Simulation summary

compound  symmetry  functional  cell volume per atom [Å^3/atom]
intermetallic Y3Au2In  P4/mmm, no. 123  MS-B86bl  24